Computed values

We ran DFT-PBE on a (001) slab of copper (Cu) [Fm-3m] (10.9 Å film) and found that its density of states within about 0.2 eV of the Fermi level is 0.303 states/eV per atom.

When a (010) slab of TaVO4 [Cmmm] (13.5 Å film) is calculated with DFT-PBE, the density of states within about 0.2 eV of the Fermi level is 0.532 states/eV per atom, the spin polarisation near the Fermi level is 98.85 % and the largest spin moment on one atom is 1.740 μB.

When a (101) slab of L10 iron platinum (13.1 Å film) is calculated with DFT-PBE, the density of states within about 0.2 eV of the Fermi level is 0.770 states/eV per atom, the spin polarisation near the Fermi level is -53.28 % and the largest spin moment on one atom is 3.064 μB.

We ran DFT (LDA) on a (001) slab of rock-salt vanadium monocarbide [Fm-3m] (14.4 Å film) and found that its density of states within about 0.2 eV of the Fermi level is 0.572 states/eV per atom.

We ran DFT-r2SCAN on a (10-11) slab of Ag2Th [P6/mmm] (10.3 Å film) and found that its density of states within about 0.2 eV of the Fermi level is 0.779 states/eV per atom.

We ran DFT (LDA) on a (100) slab of MoTiSi2 [Pmn2_1] (7.9 Å film) and found that its density of states within about 0.2 eV of the Fermi level is 0.751 states/eV per atom.

When a (100) slab of WTi2Si6 [C2/m] (8.1 Å film) is calculated with DFT-PBEsol, the density of states within about 0.2 eV of the Fermi level is 0.469 states/eV per atom.

When a (11-20) slab of MoW6 [R-3] (6.0 Å film) is calculated with DFT-PBE, the density of states within about 0.2 eV of the Fermi level is 1.059 states/eV per atom.

We ran r²SCAN+SOC on the (100) surface of beta-tin-type InSb [I-4m2] (5.8 Å film) and found that its density of states within about 0.2 eV of the Fermi level is 0.356 states/eV per atom.

We ran DFT-PBE on a (101) film of FeNi (about 10 Å thick ({111} on the underlying cubic axes)) and found that its density of states within about 0.2 eV of the Fermi level is 0.887 states/eV per atom, its spin polarisation near the Fermi level is -61.73 % and its largest spin moment on one atom is 2.822 μB.

When ZnMn2S3 [Immm] is calculated with DFT-PBEsol (remark: not the ground state), the density of states within about 0.2 eV of the Fermi level is 0.530 states/eV per atom, the spin polarisation near the Fermi level is -18.24 %, the shear modulus (Hill average) is 42.62 GPa, the Young's modulus (Hill average) is 105.6 GPa, the largest spin moment on one atom is 3.761 μB and the Poisson's ratio (Hill average) is 0.239.

We ran DFT-PBEsol on D022 titanium trialuminide and found that its density of states within about 0.2 eV of the Fermi level is 0.437 states/eV per atom and its mean Fermi velocity is 4.591 10⁵ m/s.

We ran r²SCAN+D3(BJ) on the (001) surface of Al [Fm-3m] (10.0 Å film) and found that its density of states within about 0.2 eV of the Fermi level is 0.437 states/eV per atom.

When a (101) slab of Ir2BaP2 [I4/mmm] (11.3 Å film) is calculated with DFT-PBEsol, the density of states within about 0.2 eV of the Fermi level is 0.387 states/eV per atom.

When NiSe [P4/nmm] is calculated with PBE+D3(BJ), the density of states within about 0.2 eV of the Fermi level is 1.055 states/eV per atom and the mean Fermi velocity is 3.142 10⁵ m/s.

We ran DFT-PBEsol on a (0001) film of niobium disilicide (NbSi2) (about 9 Å thick, with Ta for the outermost Nb) and found that its density of states within about 0.2 eV of the Fermi level is 0.769 states/eV per atom.